Calculated properties

gaseous RhO3, name: rhodium trioxide / G0W0@ωB97X-D3(BJ)//ωB97X-D3(BJ) (remark: not checked against measurements; spin-contaminated) / electron binding energy of occupied level 1, numbered downward from the highest with degenerate levels taken together: 11.3 eV / electron binding energy of occupied level 2, numbered downward from the highest with degenerate levels taken together: 11.4 eV / electron binding energy of occupied level 3, numbered downward from the highest with degenerate levels taken together: 12.3 eV / electron binding energy of occupied level 4, numbered downward from the highest with degenerate levels taken together: 12.6 eV / electron binding energy of occupied level 5, numbered downward from the highest with degenerate levels taken together: 13.0 eV / electron binding energy of occupied level 6, numbered downward from the highest with degenerate levels taken together: 13.4 eV
gaseous Ni(PMe3), name: (trimethylphosphine)nickel / G0W0@ωB97X-D3(BJ)//ωB97X-D3(BJ) (remark: not checked against measurements; a ground state's spin is unsure) / electron binding energy of occupied level 1, numbered downward from the highest with degenerate levels taken together: 5.5 eV / electron binding energy of occupied level 2, numbered downward from the highest with degenerate levels taken together: 5.6 eV / electron binding energy of occupied level 3, numbered downward from the highest with degenerate levels taken together: 6.0 eV / electron binding energy of occupied level 4, numbered downward from the highest with degenerate levels taken together: 10.0 eV / electron binding energy of occupied level 5, numbered downward from the highest with degenerate levels taken together: 11.8 eV / electron binding energy of occupied level 6, numbered downward from the highest with degenerate levels taken together: 13.7 eV
gaseous TeOF3, name: trifluorooxotellurium / G0W0@ωB97X-D3(BJ)//ωB97X-D3(BJ) (remark: not checked against measurements) / electron binding energy of occupied level 1, numbered downward from the highest with degenerate levels taken together: 12.8 eV / electron binding energy of occupied level 2, numbered downward from the highest with degenerate levels taken together: 13.5 eV / electron binding energy of occupied level 3, numbered downward from the highest with degenerate levels taken together: 14.2 eV / electron binding energy of occupied level 4, numbered downward from the highest with degenerate levels taken together: 14.3 eV / electron binding energy of occupied level 5, numbered downward from the highest with degenerate levels taken together: 14.7 eV / electron binding energy of occupied level 6, numbered downward from the highest with degenerate levels taken together: 14.9 eV
gaseous Se(SiMe3)2, name: bis(trimethylsilyl)selenium / G0W0@ωB97X-D3(BJ)//ωB97X-D3(BJ) / electron binding energy of occupied level 1, numbered downward from the highest with degenerate levels taken together: 8.4 eV / electron binding energy of occupied level 2, numbered downward from the highest with degenerate levels taken together: 9.7 eV / electron binding energy of occupied level 3, numbered downward from the highest with degenerate levels taken together: 10.2 eV / electron binding energy of occupied level 4, numbered downward from the highest with degenerate levels taken together: 11.0 eV / electron binding energy of occupied level 5, numbered downward from the highest with degenerate levels taken together: 11.3 eV / electron binding energy of occupied level 6, numbered downward from the highest with degenerate levels taken together: 13.6 eV